DFT results

formula, case, theory, remark, Gibbs free energy barrier at 25 °C (largest rise from the reactants or any preceding minimum) [kJ/mol], log10 of the reaction rate per bond in 1/s from the Eyring equation at 25 °C with 1 M etchant
the aqueous cleavage of the Si-O bond of SiF3-OTi(OH)3 (a cluster model of a silicate of Ti) by F⁻, "3 further explicit waters, etchant at 1 mol/L, associative path", PBE0-D3(BJ)/SMD//B3LYP-D4, "this method missed its lab check; the metal has fewer neighbors than in many solids, so may react far more easily than its film; the metal may hold too few waters; forms with a further bridge, which can be much lower, were left out", 65.9, 1.3